compound, symmetry, functional, remark, result, measured
potassium lead bismuth antimonide K2Pb2BiSb, "P3m1, no. 156", HSE06 with spin-orbit coupling, -, theoretical band gap 0.0 eV, -
uranium iron boride UFe2B6, "Immm, no. 71", r2SCAN, the magnetic order is undecided, largest atomic moment 1.81 μB; magnetisation 0.00 T; size of the spin polarisation at Fermi level 0.0 %; lead of parallel spins over the best other order -1 meV per magnetic atom, -
wurtzite manganese(II) oxide, -, PBE+U, -, energy of formation -2.0 eV per atom, "MnO (cubic, Fm-3m): formation enthalpy -385.1 kJ/mol (298 K)"
Sc3CNCl2, P3m1, r²SCAN+rVV10, -, net moment 0.0 μB per atom, -
potassium cobalt oxide K3CoO4, "I-42m, no. 121", r2SCAN, -, volume 18 Å³ per atom, -
BaLa2Mo2O3N4, I4/mmm, r²SCAN+rVV10, -, volume 14 Å³ per atom, -
beryllium silicon nitride, "Pca21, no. 29", r2SCAN, -, theoretical least direct gap 5.07 eV, -
magnesium sesquicarbide, "C2/m, no. 12", r2SCAN, -, density 2.59 g/cm³; cohesive energy 5.14 eV/atom, "density 2.58 g/cm³ (β, monoclinic)"